r²SCAN predicts that CrMnAlC [Pmma, #51] has a B$_{0}$ of 147 GPa.